Simulation summary

Compound & System & Method & Remark & Result \\
\hline
α-quartz SiO2(10-10) with 7.6 vicinal silanols per nm², after adsorbing 3.1 HF per nm² & 1.31 nm² slab cell & r2SCAN+rVV10 & - & mean net atomic charge (Bader) of added H with 1 O neighbors 0.62 e; average H–O distance for added H with 1 bonded O neighbours 0.977 angstrom \\
GaN(0001) with 75% of the surface Ga atoms terminated by NH$_2$ and 25% by NH$_3$, after adsorption of 7.6 HF/nm² & 1.05 nm² slab cell & r2SCAN+rVV10 & the polar slab has an unscreened field & mean net atomic charge (Bader) of added H with 1 N neighbors 0.42 e; average H–N distance for added H with 1 bonded N neighbours 1.033 angstrom \\